Computed values

We ran r²SCAN-L on a neutral zirconium-on-hafnium antisite in intermetallic MgHfZr$_{6}$ (space group P4/mmm) (32-atom cell, chemical potentials of the pure elements) (remark: doubtful: it includes the strain energy of another functional's geometry) and found that its E$_{f}$ is 0.02 eV.
We ran r2SCAN meta-GGA on a neutral gold-on-gallium antisite in intermetallic Au$_{6}$Cu$_{2}$Ga (space group C2/m) (36-atom cell, chemical potentials of the pure elements) and found that its E$_{f}$ is 0.37 eV.
We ran DFT (PBEsol) on a neutral vacant oxygen site (4-fold site) in Bi1 Ca2 O6 Sb1 (space group R3) (40-atom cell, chemical potentials of the pure elements) and found that its E$_{f}$ is 3.92 eV.
We ran r2SCAN meta-GGA on a neutral vacant titanium site (8-fold site) in intermetallic Ti$_{3}$MnRh$_{2}$ (space group P4/mmm) (24-atom cell, chemical potentials of the pure elements) and found that its E$_{f}$ is 1.82 eV.